compound; system; method; remark; intrinsic coercive field from the path's steepest slope (forward) [MV/cm]; intrinsic coercive field from the path's steepest slope (backward) [MV/cm]
wurtzite-type AlN; ε = +3% (biaxial), (0001) film, collective wurtzite-to-wurtzite inversion via the layered-hexagonal geometry; LDA; "the same calculation in r2SCAN+rVV10 missed its lab check; real films switch at far lower fields"; 22.2; 22.1